First-principles data

Calculations on oxygen vacancy near the Si4O5N2/Si(001) interface (0.3 Å into the amorphous Si4O5N2 from interface 1, total charge 0, reaction: Si-Si + H2S → Si-SH + H-Si) with HISS (remark: one path at one site in one model; not checked against measurements) yield an energy of the initial state relative to the neutral site alone and H2S in the gas of 0.09 eV, an energy of the transition state relative to the neutral site alone and H2S in the gas of 2.52 eV and an energy of the final state relative to the neutral site alone and H2S in the gas of -0.17 eV.
With B3LYP-D4/C-PCM, we obtain for the first intermediate in the aqueous oxidation of the Ge-Si bond of Ge(SiH3)2(OH)-SiH3 (a cluster model of SiGe) by H2O2 with HCl (3 further explicit waters, etchant at 1 mol/L, its parts already together, multistep oxidation; at this point: with the bond whole) a Ge-Si distance (bond to the leaving group) of 2.395 Å.
With DD-r2SCAN, we obtain for the H_i–Ba_Hf center in m-hafnium oxide (net magnetization 0 μB (q = +1), 1 μB (q = 0)) (remark: one charge is never the lowest (negative U)) a mass-weighted displacement ΔQ between the charge states (+1/0) of 4.62 amu^½ Å and a largest displacement of an atom between the charge states (+1/0) of 0.44 Å.
Calculations on the Cr_i–Sn_Si center in Si (silicon) (charge +1, spin 5/2, about C2v symmetry, nucleus: Si with 4 Si at 2.33 to 2.35 Å, 4.8 Å from the atom with the most spin, mean of 2 alike) with HSE06 (remark: the isotropic part lacks core polarization) yield an isotropic ²⁹Si hyperfine coupling a of -3.07 MHz and an axial ²⁹Si hyperfine coupling b (A∥ = a + 2b) of -0.16 MHz.